Calculated properties

Experimentally, WO3 (P21/c) has a density of 7.16 g/cm³. At the r2SCAN+D4 level, WO3 (P4/nmm) shows a crystal density of 6.94 g/cm3 and an energy above the convex hull of competing phases of 13 meV atom⁻¹.
According to r2SCAN, Li3Cu3V2Se8 (R3m) has a crystal density of 4.00 g/cm3, an energy above the convex hull of competing phases of 18 meV atom⁻¹ and a cohesive energy (E<sub>coh</sub>) of 3.71 eV/atom.
At the r2SCAN level, LiMg<sub>2</sub>Ga<sub>3</sub> (P-3m1, trigonal) shows a crystal density of 4.00 g/cm3, an energy above the convex hull of competing phases of 139 meV atom⁻¹, a cohesive energy (E<sub>coh</sub>) of 2.35 eV/atom and a DOS at the Fermi level of 0.34 per eV per atom.
According to PBEsol, MoZn<sub>9</sub> (R-3m, rhombohedral) has a crystal density of 8.08 g/cm3 and a DOS at the Fermi level of 0.25 per eV per atom.
At the r2SCAN level, Rb<sub>5</sub>BrF<sub>4</sub> (R-3m, rhombohedral) shows a crystal density of 3.82 g/cm3, an energy above the convex hull of competing phases of 35 meV atom⁻¹ and a cohesive energy (E<sub>coh</sub>) of 3.52 eV/atom.
At the r2SCAN+rVV10 level, Li3Cu2Si (P-3m1) shows a crystal density of 3.86 g/cm3, an energy above the convex hull of competing phases of 52 meV atom⁻¹, a cohesive energy (E<sub>coh</sub>) of 3.14 eV/atom and a DOS at the Fermi level of 0.26 per eV per atom.
At the r2SCAN level, Zr<sub>2</sub>Cu (I4/mcm, tetragonal) shows a crystal density of 7.17 g/cm3, an energy above the convex hull of competing phases of 18 meV atom⁻¹, a cohesive energy (E<sub>coh</sub>) of 5.20 eV/atom and a DOS at the Fermi level of 1.30 per eV per atom.
At the rev-vdW-DF2 level, GeTe<sub>3</sub>I<sub>2</sub> (R-3m, rhombohedral) shows a crystal density of 5.55 g/cm3 and an energy above the convex hull of competing phases of 53 meV atom⁻¹.
According to r2SCAN, MoCu<sub>2</sub>Ga<sub>4</sub> (I4/mmm, tetragonal) has a crystal density of 7.81 g/cm3, an energy above the convex hull of competing phases of 43 meV atom⁻¹, a cohesive energy (E<sub>coh</sub>) of 3.68 eV/atom and a DOS at the Fermi level of 0.26 per eV per atom.
At the r2SCAN+rVV10 level, HfZr2Cl6 (Cm) shows a crystal density of 5.00 g/cm3, an energy above the convex hull of competing phases of 4 meV atom⁻¹ and a cohesive energy (E<sub>coh</sub>) of 4.93 eV/atom.
At the r2SCAN level, RbGeAsI6 (R3) shows a crystal density of 3.80 g/cm3, an energy above the convex hull of competing phases of 53 meV atom⁻¹ and a cohesive energy (E<sub>coh</sub>) of 2.22 eV/atom.
At the rev-vdW-DF2 level, LiBiTe<sub>2</sub> (P-3m1, trigonal) shows a crystal density of 6.68 g/cm3.